amorphous SiO2 film surface with an areal OH density of 4.1/nm², reaction O-H* + MoCl5 → O-MoCl4* + HCl at a full inhibitor layer of butyl(dimethylamino)dimethylsilane (bound by SiMe2(nBu)(NMe2) + H* → SiC6H15* + C2H7N; 2.1 per nm²), less one molecule per cell,, slab cell with a surface area of 1.45 nm²
functional: r2SCAN+rVV10
remark: one patch of a glass that a learned potential made; the slab has a lower form
transition-state Bader charge of the reacting O atom: -1.39 e
transition-state Bader charge of the reacting H atom: 0.51 e
transition-state Bader charge of the reacting Mo atom: 2.18 e
transition-state Bader charge of the reacting Cl atom: -0.50 e